DFT results

* NiAu2In (space group I4/mmm), (100) surface, 8.1 Å film: HISS work function 4.67 eV
* SrCu3Ge2(100) (space group #12), thickness t = 21.3 Å: PBEsol work function 3.86 eV
* CaAuAgIn(110) (space group #216), thickness t = 7.3 Å: r2SCAN work function 3.54 eV
* MoCrC(11-20) (space group #156), thickness t = 5.9 Å: TASK (remark: doubtful) work function 3.74 eV
* Ru2Ir(10-10) (space group #164), thickness t = 7.0 Å: PBEsol work function 5.15 eV
* La6RhSn2(10-10) (space group #189), thickness t = 7.3 Å: r²SCAN+D3(BJ)-ATM+SOC work function 2.57 eV
* Pt3Si(100) (space group #62), thickness t = 13.8 Å: PBEsol work function 5.01 eV
* CoTe (space group #129), two-dimensional crystal, thickness of 4 layers: HSE06 work function 4.38 eV
* SrRhZn(100) (space group #129), thickness t = 4.5 Å: PBEsol work function 3.01 eV
* Pb3Sn2SSe4(100) (space group #139), thickness t = 6.4 Å: LDA (remark: doubtful) work function 4.32 eV
* SrLa3Zn2(101) (space group #123), thickness t = 7.2 Å: PBEsol work function 3.08 eV
* Nb2MoSe6 (space group C2/m), sheet, 1 layer: v2-sregTM work function 5.40 eV
* ZrAg4(001) (space group #71), thickness t = 21.8 Å: r2SCAN work function 3.42 eV
* LaPdPb(10-10) (space group #189), thickness t = 6.7 Å: vdW-DF3-opt2 work function 3.24 eV
* Hf2NbCN2(110) (space group #107), thickness t = 11.2 Å: PBEsol work function 2.89 eV
* Nb4Rh (space group R-3m), (0001) surface, 13.8 Å film: HISS work function 3.81 eV
* TiRhCu(110) (space group #107), thickness t = 8.9 Å: r2SCAN work function 4.50 eV
* Sr2PbGe2 (space group Cmmm), (100) surface, 6.0 Å film: r²SCAN+rVV10 work function 3.41 eV
* WCo5Al4(110) (space group #123), thickness t = 7.8 Å: r2SCAN work function 4.84 eV
* Pd4SiP(110) (space group #141), thickness t = 8.0 Å: PBEsol work function 4.92 eV
* Mo2CoNiSi2(11-20) (space group #160), thickness t = 3.9 Å: HSE12s work function 4.61 eV
* Zr2Pd2Au (space group Cmcm), (001) surface, 9.7 Å film: r²SCAN+D3(BJ)-ATM+SOC work function 4.02 eV
* SrAuBi2(100) (space group #129), thickness t = 9.5 Å: r2SCAN work function 3.58 eV
* PdNi2P(001) (space group #63), thickness t = 9.7 Å: r2SCAN work function 4.20 eV